DFT results

crystal, symmetry, case, method, remark, result
NaCl-type lutetium bismuthide, -, -, PBEsol+D3, -, density of states within about 0.4 eV of the Fermi energy 0.169 states/eV per atom
YbFe4Ge2(001) surface, P42/mnm, 9.4 Å thick film, DFT-PBEsol, -, surface energy σ 2.2 J/m^2
SiAsS, P-1, "free-standing 2D crystal, layer number N = 1", HSE06+D3, -, cleaving energy 0.2 J/m^2
Ti3Ge2(100) surface, P4/mbm, 10.1 Å thick film, DFT-PBEsol, -, surface energy σ 2.5 J/m^2
Cs2AuH5(100) surface, I4mm, 12.4 Å thick film, DFT-HSE06, -, calculated bandgap 2.4 eV
ordered GeS0.375Se0.625, P1, -, r2SCAN+rVV10, -, lattice constant a 4.508 Å; unit cell dimension b 7.462 Å; lattice constant c 11.43 Å
Po, Pm-3m, "(311) surface, 6.0 Å film", optPBE-vdW, doubtful: it includes the strain energy of another functional's geometry, surface energy σ 0.3 J/m^2
Mn2SnF6(11-20) surface, P-31m, 11.1 Å thick film, HSE03, -, electron affinity χ 2.1 eV
CaSc2Zn9(100) surface, C2/m, 12.8 Å thick film, DFT-r2SCAN, -, nearest-neighbor distance averaged over all atoms 2.650 Å; extent of the slab's atomic coordinates along the surface normal 11.34 Å; shortest nearest-neighbor distance 2.492 Å
Pt4PdZn5, P4/mmm, "(110) surface, 8.0 Å film", DFT-PBEsol, -, work function 4.7 eV
Lu4Al3GaC4, Cm, -, PET-MAD-S 1.6 (machine-learned potential), -, bulk elastic modulus 105 GPa
ScRu3Sn2(10-10) surface, P-3m1, 11.7 Å thick film, DFT-PBEsol, -, surface energy σ 2.2 J/m^2